Simulation summary

[MACE-MPA-0 (machine-learned potential)] Cu4Pt3Pd3 [P2/c], 2/2 superlattice: ΔHf = -0.1 eV per atom
[MS-PBEl] Bi2SnAl2 [I4/mmm] (remark: doubtful: it includes the strain energy of another functional's geometry): ΔHf = 0.2 eV per atom
[r²SCAN] MoTaTi2GeSi [P4mm], 1/1 superlattice: ΔHf = -0.4 eV per atom
[PBEsol] ordered Ba1.5Sr1.5SnO [R-3m], 2/2 superlattice: ΔHf = -1.5 eV per atom